Computed values

When SrMgS2 in P4/mmm, No. 123 is calculated with HSE06, the electron effective mass is 0.21 m_0. We ran PBEsol on NaLiO2 in P63/mmc and found that its electron effective mass is 0.55 m_0. When K2CuGaF6 in C2/m is calculated with PBEsol, the electron effective mass is 0.78 m_0. When Mg2Cd2HgSeTe4 in Cm, No. 8 is calculated with optPBE-vdW, the electron effective mass is 0.09 m_0. When PbSbO2I in Cmcm, No. 63 is calculated with PBEsol (remark: doubtful: two programs disagree under PBEsol), the electron effective mass is 0.41 m_0. We ran r2SCAN on In2BP3 in I-4m2, No. 119 (remark: doubtful) and found that its electron effective mass is 0.26 m_0. When CuIn4AlS8 in P-42m, No. 111 is calculated with r2SCAN+D3(BJ)-ATM, the electron effective mass is 0.21 m_0. We ran r2SCAN+D3(BJ)-ATM+SOC on InAl4P4Sb in R3m, No. 160 and found that its electron effective mass is 0.35 m_0. We ran r2SCAN on Cd2SnSiP4 in I-42m (remark: doubtful) and found that its electron effective mass is 0.11 m_0. We ran r2SCAN on LiCdPO4 in I-4, No. 82 and found that its electron effective mass is 0.55 m_0. When CsRbLi2Te2 in P4mm, No. 99 is calculated with TASK, the electron effective mass is 0.60 m_0. When PbSr3S4 in P4/mmm, No. 123 is calculated with rSCAN, the electron effective mass is 0.23 m_0. When MgZn2Sc2O6 in R3m is calculated with r2SCAN, the electron effective mass is 0.78 m_0. When Al2Ga2TiO8 in C2/m, No. 12 is calculated with r2SCAN (remark: doubtful), the electron effective mass is 2.14 m_0. When Pb2P2Te5 in P-3m1 is calculated with BEEF-vdW (remark: doubtful: the gap is so narrow that the bands may be inverted), the electron effective mass is 0.10 m_0. We ran r2SCAN on CsNaLi2Se2 in P4mm, No. 99 and found that its electron effective mass is 0.33 m_0. When Al4CS4 in Cmc21 is calculated with r2SCAN, the electron effective mass is 0.35 m_0. When Y2AlInO6 in Cm, No. 8 is calculated with PBEsol, the electron effective mass is 0.44 m_0. We ran r2SCAN on AgGaSiSe4 in I-4, No. 82 and found that its electron effective mass is 0.22 m_0. When Ca3MgPAsI2 in Pm, No. 6 is calculated with HISS+SOC, the electron effective mass is 0.42 m_0. When Ba2SrIn3Sn3H3 in R3, No. 146 is calculated with mBEEF, the electron effective mass is 0.03 m_0. We ran r2SCAN on ZrSeS4 in P2/m, No. 10 and found that its electron effective mass is 0.23 m_0. We ran LDA on CaSn2Se3 in P-3m1, No. 164 (remark: doubtful: the gap is so narrow that the bands may be inverted) and found that its electron effective mass is 0.14 m_0. When CsAuBr6 in R-3, No. 148 is calculated with r2SCAN+D3(BJ)-ATM (remark: doubtful), the electron effective mass is 1.56 m_0.